Computed values

Crystal  Symmetry  Case  experiment  Functional  Remark  Surface energy γ [J m⁻²]
2H-SZn(11-20)  -  5.7 Å film  -  PBEsol  -  0.5
rock-salt FLi(001)  -  4.0 Å film  FLi (Fm-3m): surface energy = 0.34 J/m² (single crystal)  rSCAN  doubtful: it includes the strain energy of another functional's geometry  0.4
MnFeGe2  P21  (100) surface, 13.9 Å film  -  SevenNet-l3i5 (machine-learned potential)  -  1.2
CoFe(100)  Cmmm, No. 65  8.3 Å film  -  EAM (force field)  -  2.0
ordered Ga0.8Al0.2As(100)  I-4, No. 82  4.5 Å film  -  PBEsol  -  1.1
Ni3Si  Pm-3m  (111) surface, 10.1 Å film  -  PBE  -  1.9
ordered Ga0.8Al0.2Sb(11-20)  R3m, No. 160  8.7 Å film  -  PET-OMAD-S+D3(BJ) (machine-learned potential)  -  0.8
CSi(11-20)  P63/mmc, No. 194  7.1 Å film  CSi (hexagonal, P63mc): mean surface energy = 3 J/m²  revPBE  doubtful: it includes the strain energy of another functional's geometry  2.8
TaNbO5  Cm  (010) surface, 7.7 Å film  -  PBE  doubtful: it includes the strain energy of another functional's geometry  0.5
MoOSe(001)  P213, No. 198  5.6 Å film  -  PET-OMAD-S (machine-learned potential)  doubtful: the cells may differ in a second way, such as a distortion that only some of them made, so their differences needn't come from the stated change  -0.1
Ge4S2SeTe(010)  Cm, No. 8  7.9 Å film  -  PBEsol  -  0.3
2H-AlP(11-20)  -  11.7 Å film  -  r2SCAN  doubtful: it includes the strain energy of another functional's geometry  0.9
Al2CoNi(001)  P21, No. 4  13.7 Å film  -  WC  -  2.8
marcasite-type RuTe2(010)  -  12.8 Å film  -  PBE  doubtful: it includes the strain energy of another functional's geometry  0.9
Al2As3Ga(010)  Imm2, No. 44  18.1 Å film  -  PBE+D4  -  1.0
N2TaV(100)  Imm2, No. 44  4.3 Å film  -  MACE-MPA-0 (machine-learned potential)  -  2.1
ordered Ge0.5Si0.5O2(100)  Cmmm, No. 65  9.2 Å film  -  r2SCAN  -  1.5
B2 NiAl  Pm-3m  (110) surface, 10.1 Å film  -  PBE  doubtful: it includes the strain energy of another functional's geometry  1.6
MgInAlO4  R3m  (11-20) surface, 6.6 Å film  -  SevenNet-l3i5 (machine-learned potential)  -  1.1
AlMnNiSi(110)  F-43m, No. 216  6.0 Å film  -  PBE  doubtful  1.3
Lu  P63/mmc  (0001) surface, 8.0 Å film  -  PBEsol  -  1.3
chlorargyrite (AgCl)  -  (001) face, 16.3 Å film  -  PBEsol  -  0.2
CoFeNi(100)  I4mm, No. 107  6.1 Å film  -  PBEsol  -  2.7
AsCoLi(001)  P4/nmm, No. 129  12.1 Å film  -  PBE  doubtful: it includes the strain energy of another functional's geometry  0.4
galena (PbS)  Fm-3m  (110) surface, 4.2 Å film  -  SCAN  doubtful: it includes the strain energy of another functional's geometry  0.3
As2BIn(11-20)  R3m, No. 160  7.6 Å film  -  PBEsol  -  0.2
Co2Mo2Ni(110)  I4/mmm, No. 139  3.7 Å film  -  PBEsol  -  2.8
AlLiO2(001)  P41212, No. 92  4.7 Å film  -  WC  -  1.8
ordered Mg0.5Cd0.5Se(11-20)  P3m1, No. 156  6.5 Å film  -  PBE  -  0.3
BCsNa2O3(100)  Pmmn, No. 59  5.9 Å film  -  PBE+D3(BJ)  doubtful: it includes the strain energy of another functional's geometry  0.6
ordered Hf0.5Zr0.5N(001)  I41/amd, No. 141  9.0 Å film  -  PBEsol  -  1.7
BiPb(001)  Fm-3m, No. 225  9.6 Å film  -  RPBE  doubtful: it includes the strain energy of another functional's geometry  0.2